Calculated properties

Q: What does r2SCAN+D3(BJ) give for Bi substituting for Se (site 1 of 3) in Pt5S5Se3Te2 (P3m1) (1 in 9)?
A: The substitution energy is 0.64 eV.

Task: estimate the r²SCAN result for phosphorus substituting for arsenic in monazite-type lanthanum arsenate (1 in 4).
Answer: substitution energy -4.03 eV

Q: What does r2SCAN+D3(BJ) give for vanadium substituting for titanium in orthorhombic calcium titanium oxide (1 in 8)?
A: The substitution energy is 2.30 eV.

Task: estimate the DFT-LDA result for tungsten substituting for strontium in SrCa₂YPt (P2/m, monoclinic) (1 in 6) (remark: doubtful: it includes the strain energy of another functional's geometry).
Answer: substitution energy 3.98 eV

Task: estimate the r²SCAN result for lithium substituting for copper (next to 3 Cu and 3 Si) in Ca₂Cu₄SiGe (P3̄m1, trigonal) (1 in 16).
Answer: substitution energy 0.06 eV

Task: estimate the HSE result for arsenic substituting for sulfur (next to 2 Hg, 1 Mg and 1 Zn) in Mg₂Hg₂ZnS₅ (Cm, monoclinic) (1 in 15) (remark: doubtful: it includes the strain energy of another functional's geometry).
Answer: substitution energy 2.48 eV

Task: estimate the r2SCAN-L result for fluorine substituting for chlorine in RbRuCl₆ (R3̄m, rhombohedral) (1 in 24) (remark: doubtful: it includes the strain energy of another functional's geometry).
Answer: substitution energy -1.43 eV

Task: estimate the SevenNet-l3i5 (machine-learned potential) result for P substituting for C (site 2 of 3) in Hf4Zr3C3N4 (Cm) (1 in 9).
Answer: substitution energy 0.27 eV

Q: What does r2SCAN+rVV10 give for Ru substituting for Mo in MoO3-II (P21/m) (1 in 8)?
A: The substitution energy is 5.57 eV.

Q: What does r²SCAN give for phosphorus substituting for nitrogen in Ta₃Zn₂N (P4₁32, cubic) (1 in 4)?
A: The substitution energy is 2.57 eV.

Task: estimate the MACE-MPA-0 (machine-learned potential) result for zirconium substituting for lutetium (site 2 of 2) in Lu₂ZnO₄ (C2/m, monoclinic) (1 in 8).
Answer: substitution energy 0.80 eV

Task: estimate the r2SCAN+SOC result for a tin substitutional (site 1 of 2) in 4H hexagonal elemental silver (1 in 36) (remark: doubtful).
Answer: substitution energy -0.19 eV

Q: What does HSE give for oxygen substituting for fluorine (next to 6 F and 3 La) in lanthanum trifluoride (P3̄c1, trigonal) (1 in 54)?
A: The substitution energy is 4.07 eV.

Q: What does r2SCAN+D3(BJ) give for I substituting for Te in AgBiTe2 (R-3m) (1 in 14) (remark: doubtful: it includes the strain energy of another functional's geometry)?
A: The substitution energy is -0.15 eV.

Task: estimate the r²SCAN result for manganese substituting for tin in 4H-tin(IV) sulfide (1 in 18) (remark: doubtful: it includes the strain energy of another functional's geometry).
Answer: substitution energy -0.53 eV

Task: estimate the GGA-PBEsol result for N substituting for O (next to 2 Ca and 3 In) in CaIn2O4 (Cmcm) (1 in 16).
Answer: substitution energy 5.01 eV

Q: What does r²SCAN give for zinc substituting for indium (site 3 of 3) in In₃GaAs₄ (P4̄m2, tetragonal) (1 in 12)?
A: The substitution energy is 0.70 eV.

Q: What does r2SCAN+SOC give for lanthanum substituting for yttrium in Y₂Rh₃Ge (R3̄m, rhombohedral) (1 in 8)?
A: The substitution energy is 0.26 eV.

Q: What does r2SCAN+rVV10 give for Pb substituting for P (site 1 of 5) in BeP2 (C2/c) (1 in 16) (remark: doubtful)?
A: The substitution energy is 2.59 eV.

Q: What does SevenNet-l3i5 (machine-learned potential) give for indium substituting for gallium in LaCo₃Ga₂ (P6/mmm, hexagonal) (1 in 12)?
A: The substitution energy is 0.99 eV.

Q: What does PET-OMat-S (machine-learned potential) give for hafnium substituting for niobium (site 2 of 2) in TaNb₅Ir₂ (P4̄m2, tetragonal) (1 in 20)?
A: The substitution energy is -0.04 eV.

Task: estimate the DFT-LDA result for platinum substituting for tin in NiAs-type SnCu (1 in 16) (remark: doubtful: it includes the strain energy of another functional's geometry).
Answer: substitution energy 0.68 eV

Task: estimate the SevenNet-l3i5 (machine-learned potential) result for platinum substituting for copper in Ba₂IrCu (R3m, rhombohedral) (1 in 7).
Answer: substitution energy -0.85 eV

Q: What does HSE give for rhodium substituting for niobium in niobium tetratelluride (C2/c, monoclinic) (1 in 6) (remark: doubtful: it includes the strain energy of another functional's geometry)?
A: The substitution energy is 2.39 eV.